Calculated properties

Q: What does r2SCAN give for Y4MnS7 (Cm)?
A: The max. atomic moment is 4.35 Bohr magnetons, the magnetic polarization J is 0.00 T and the lowest energy among non-FM spin configurations, referenced to FM is -8 meV per magnetic atom.

Q: What does r2SCAN+U give for the radium nickel oxide RaNi4O8 (R-3m, #166)?
A: The max. atomic moment is 1.67 Bohr magnetons, the magnetic polarization J is 0.00 T and the lowest energy among non-FM spin configurations, referenced to FM is -2 meV per magnetic atom.